First-principles data

ordered Sn0.5Si0.1Ge0.4 [Cm] by optB88-vdW (remark: doubtful: it includes the strain energy of another functional's geometry) => E_mix (ref. SnGe and SnSi, both Cm) 5.696 meV/atom